| crystal | symmetry | functional | result |
|---|---|---|---|
| B6N6H10 | C2/c | r2SCAN+rVV10 | electron band mass 1.90 m_0 |
| monoclinic C<sub>20</sub>H<sub>28</sub>MnNa<sub>2</sub>O<sub>26</sub> | C2/m | r2SCAN+U+rVV10 | net magnetization 0.06 μ_B/atom |